Simulation summary

* In3 S4 [P-1, triclinic], Va_S (q = 0) center (4-fold site), 35-atom simulation cell: DFT (PBEsol) mean density of states in a window of roughly ±0.4 eV centred on EF 0.194 states/eV per atom
* CoNi [C2/m], (001) surface, 7.5 Å film: r2SCAN meta-GGA WF 4.81 eV
* In2 N4 Sc1 Y1 [P21/m, monoclinic], (010) surface plane, 8.3 Å thick film: HSE06 hybrid DFT calculated bandgap energy 0.86 eV
* Mo1 W8 [I4/mmm, tetragonal], N_i (q = 0) center, supercell size: 27 atoms, chemical potential limit: W-rich: optB88-vdW (remark: doubtful: it includes the strain energy of another functional's geometry) E_form 1.17 eV
* TiMn2Sb [Fm-3m]: DFT (PBEsol) cell volume per atom 13.5 Å3/atom
* Ti5Al2C3 MAX phase, Sn_Al center, 1/8 substitution: HSE06 hybrid DFT mean density of states in a window of roughly ±0.4 eV centred on EF 0.242 states/eV per atom
* Cd2SiGeP2As2 [P1]: DFT (PBEsol) excess enthalpy over a mechanical mixture of Cc CdSiPAs and Cc CdGePAs -0.175 meV atom⁻¹
* Ga2 Rh1 Sr6 [P-62m, hexagonal], (10-10) surface plane, 22.9 Å thick film: DFT (PBEsol) WF 2.56 eV
* double perovskite Ba2EuNbO6 [I4/m, tetragonal], Va_O (q = 0) center (6-fold site), 30-atom simulation cell: r2SCAN meta-GGA DOS spin polarization near EF 99.71 %, total spin moment per cell 20 μB
* PbMn2I6 [C2/m]: PBEsol+DMFT calculated bandgap energy 3.19 eV
* Ag1 K1 Se1 [P4/nmm, tetragonal], (100) surface plane, 13.3 Å thick film: r2SCAN meta-GGA electron affinity 2.73 eV
* SnGe4Si [I-4m2], (100) surface, 4.1 Å film, hydrogen-capped: DFT (PBEsol) electron affinity 3.35 eV
* S2 Y1 [C2/m, monoclinic], Zr_Y center, 1/8 substitution: r2SCAN+D3(BJ)-ATM calculated largest eigenvalue gap in the neighborhood of the Fermi level 1.654 eV, calculated highest occupied to lowest unoccupied eigenvalue gap 0.019 eV
* ordered In0.875Ga0.125Se [Cm, monoclinic], 2D form, 1L: N12 (remark: doubtful) valence band maximum below the vacuum level 5.63 eV
* Y2V2O7 [Fd-3m]: HSE06 hybrid DFT mean density of states in a window of roughly ±0.4 eV centred on EF 0.000 states/eV per atom, max. atomic spin moment ms 0.890 μB
* Mo4 S1 Se2 Te5, 2D form: r2SCAN meta-GGA ΔE_mix vs. isostructural 2D Mo2SeS3 and 2D Mo2Te3Se 0.256 meV atom⁻¹
* ordered MgS0.25Te0.75 [Pmn21, orthorhombic], Sb_Mg center (site 3 of 3), 1/16 substitution: TM calculated highest occupied to lowest unoccupied eigenvalue gap 0.594 eV
* Co1 P2 W1 [P63/mmc, hexagonal], (11-20) surface plane, 6.5 Å thick film: optB86b-vdW (remark: doubtful) mean density of states in a window of roughly ±0.2 eV centred on EF 0.728 states/eV per atom
* N6 O1 P4 [Pnnm, orthorhombic], (010) surface plane, 10.3 Å thick film: DFT (PBEsol) electron affinity 4.44 eV
* Br6 Ge1 Mn2 [C2/m, monoclinic]: rVV10 B0 23 GPa
* Ni1 Pt1 Rh1 W1 [I-4m2, tetragonal], (100) surface plane, 3.8 Å thick film: HSE06 hybrid DFT (remark: doubtful: it includes the strain energy of another functional's geometry) surface energy σ 2.70 J/m^2
* Cs1 Mo3 S3 [P63/m, hexagonal], (0001) surface plane, 11.0 Å thick film: DFT (PBEsol) surface energy σ 0.97 J/m^2
* MnW3Fe2B4 [Amm2]: SevenNet-l3i5 (machine-learned potential) B0 316 GPa
* ordered Mg0.5Cd0.5S [Cm, monoclinic]: DFT (PBEsol) B0 60 GPa
* Mn4 Rh1 Ta5 [P4/mmm, tetragonal], (101) surface plane, 11.8 Å thick film: DFT (PBEsol) DOS spin polarization near EF -9.77 %
* Br1 Cu1 I3 In1 [P1, triclinic], Ga_In center, 1/5 substitution: r2SCAN meta-GGA lattice parameter a 6.199 Å, length of lattice vector b 6.342 Å, length of lattice vector c 7.243 Å, average distance from the dopant site to its 4 nearest neighbors 2.530 Å, atomic volume change ΔΩ/Ω0 -1.001 %
* Hf2SnSe6 [C2/m], sheet, 2 layers: rVV10 valence band maximum below the vacuum level 5.90 eV
* Fe3 Ni6 Pd1 [P21/m, monoclinic], (010) surface plane, 8.1 Å thick film: DFT (PBEsol) net spin moment 1.27 μB per atom
* Cd5 Hg2 Se2 Te8 Zn3 [Pm, monoclinic]: r2SCAN0 calculated bandgap energy 1.68 eV
* Zr10Ga6C [P-31m], neutral Zr vacancy (site 2 of 3), 34-atom cell, from the pure elements: DFT (PBEsol) E_form 2.54 eV
* Y2IrRh3Ge4 [C222], Bi substituting for Ge (next to 1 Ge and 4 Rh), 1 in 12: MACE-MPA-0 (machine-learned potential) substitution energy 1.81 eV
* HfCo2Al5 [I4/mmm]: DFT (PBEsol) mean density of states in a window of roughly ±0.2 eV centred on EF 0.460 states/eV per atom, shear modulus (VRH average) 95.58 GPa, Young's modulus (Voigt–Reuss–Hill average) 232.2 GPa, c11 253.7 GPa, c12 77.59 GPa, c13 85.88 GPa